Computed values

geversite (PtSb₂), (111)-oriented surface, slab thickness = 3.7 Å by PBE (remark: doubtful: the cells may differ in a second way, such as a distortion that only some of them made, so their differences needn't come from the stated change) -> density of states within about 0.4 eV of the Fermi energy 0.349 states/eV per atom
Sr2SbVO6 (space group Pm) by PBE (remark: doubtful) -> density of states within about 0.4 eV of the Fermi energy 0.244 states/eV per atom
Rh (space group Fm-3m), neutral Rh vacancy, 27-atom cell by LAK -> density of states within about 0.4 eV of the Fermi energy 1.368 states/eV per atom
hexagonal ordered Sr₀.₅Ca₀.₅Cu₅ (space group P6/mmm), point defect V_Cu× (site 1 of 3), 36-atom supercell by PBE -> density of states within about 0.4 eV of the Fermi energy 0.393 states/eV per atom
Ta2VB6 (space group R-3m), Mo substituting for V, 1 in 4 by AM05 -> density of states within about 0.4 eV of the Fermi energy 0.405 states/eV per atom
monoclinic PtTiZr₂Si₄ (space group Pm), point defect Nb_Zr (15-fold site), 12.5% Nb substitution by r2SCAN -> density of states within about 0.4 eV of the Fermi energy 0.481 states/eV per atom
monoclinic Mo₄Nb₂Ti (space group Cm), point defect V_Ti×, 28-atom supercell by WC -> density of states within about 0.4 eV of the Fermi energy 0.842 states/eV per atom
orthorhombic Al₈WTi₃ (space group Amm2), point defect V_Al× (next to 8 Al, 2 Ti and 2 W), 36-atom supercell by PBEsol -> density of states within about 0.4 eV of the Fermi energy 0.516 states/eV per atom
cubic Sn₄Ge₃C (space group P4̄3m) by r2SCAN -> density of states within about 0.4 eV of the Fermi energy 0.111 states/eV per atom, energy of mixing ΔE_mix (reference states: SnGe and SnC, both in space group F4̄3m) 158.6 meV per atom
cubic AgLi₃ (space group Fm3̄m) by optB86b-vdW -> density of states within about 0.4 eV of the Fermi energy 0.366 states/eV per atom
hexagonal TiWSe₄ (space group P6̄m2) by rev-vdW-DF2 -> density of states within about 0.4 eV of the Fermi energy 0.303 states/eV per atom
rhombohedral InHg (space group R3̄m), ε_biaxial = +2.4%, strain plane (0001) by optB86b-vdW -> density of states within about 0.4 eV of the Fermi energy 0.422 states/eV per atom
rhombohedral Ni₂Co₂WSi₇ (space group R3m), point defect Ga_Si (next to 1 Co, 3 Ni, 3 Si and 3 W), 14.3% Ga substitution by PBE -> density of states within about 0.4 eV of the Fermi energy 0.270 states/eV per atom
trigonal Mo₇TiN₈ (space group P3m1), point defect V_Mo× (site 1 of 3), 32-atom supercell by r2SCAN -> density of states within about 0.4 eV of the Fermi energy 0.414 states/eV per atom
RuIrSi4 (space group P4/mmm), Co substituting for Ru, 1 in 4 by PBE -> density of states within about 0.4 eV of the Fermi energy 0.473 states/eV per atom
orthorhombic BiIn (space group Immm) by PBE -> density of states within about 0.4 eV of the Fermi energy 0.477 states/eV per atom
Nb2CN (space group Pm), P substituting for C (site 1 of 3), 1 in 6 by LAK -> density of states within about 0.4 eV of the Fermi energy 0.377 states/eV per atom
orthorhombic Cu₃Ba₂YO₇, point defect In_Cu (5-fold site), 16.7% In substitution by r2SCAN -> density of states within about 0.4 eV of the Fermi energy 0.178 states/eV per atom
monoclinic CoIrGeSi (space group P2₁) by PBEsol -> density of states within about 0.4 eV of the Fermi energy 0.443 states/eV per atom
CoNiPtSi6 (space group Imm2) by r2SCAN -> density of states within about 0.4 eV of the Fermi energy 0.151 states/eV per atom
Be3La2As4 (space group P-6m2) by WC -> density of states within about 0.4 eV of the Fermi energy 0.215 states/eV per atom
trigonal Si₂CGe (space group P3m1), point defect B_Si (4-fold site), 1 out of 18 by PBEsol (remark: doubtful) -> density of states within about 0.4 eV of the Fermi energy 0.210 states/eV per atom
tetragonal Cd₂Cu₃Co₃N₂ (space group P4̄m2) by PBE -> density of states within about 0.4 eV of the Fermi energy 0.598 states/eV per atom, DOS spin polarization near E_F -45.48 %, largest on-site spin moment 0.946 Bohr magnetons
In (space group I-43m), Mg substituting for In (site 1 of 4), 1 in 29 by PBE (remark: doubtful) -> density of states within about 0.4 eV of the Fermi energy 0.452 states/eV per atom
trigonal Nb₃Ta₂Ti₃C₄ (space group P3m1), point defect Cl_C (site 1 of 4), 25% Cl substitution by MS2 (remark: doubtful: the average over energy may be far from the value at the Fermi level itself, and can even change the other way) -> density of states within about 0.4 eV of the Fermi energy 0.713 states/eV per atom
hexagonal MoNiP₂ (space group P6₃/mmc), point defect P_Mo×, 32-atom supercell by PBE+rVV10L -> density of states within about 0.4 eV of the Fermi energy 0.385 states/eV per atom
tetragonal Ba₅Ge₃ (space group P4/ncc) by rev-vdW-DF2 (remark: doubtful: the average over energy may be far from the value at the Fermi level itself, and can even change the other way) -> density of states within about 0.4 eV of the Fermi energy 0.601 states/eV per atom
eta2-CuAl by r2SCAN -> density of states within about 0.4 eV of the Fermi energy 0.201 states/eV per atom
monoclinic ordered Hf₀.₁₂₅Zr₀.₈₇₅C (space group C2/m) by r2SCAN -> density of states within about 0.4 eV of the Fermi energy 0.137 states/eV per atom
tetragonal NbSiAs (space group P4/nmm), point defect In_Si, 1 out of 8 by r2SCAN -> density of states within about 0.4 eV of the Fermi energy 0.247 states/eV per atom
ZrV (space group Pm-3m) by revPBE -> density of states within about 0.4 eV of the Fermi energy 1.380 states/eV per atom, DOS spin polarization near E_F -15.60 %, largest on-site spin moment 1.633 Bohr magnetons
monoclinic ordered Sn₀.₂₅Ge₀.₇₅ (space group Cm) by LDA -> density of states within about 0.4 eV of the Fermi energy 0.081 states/eV per atom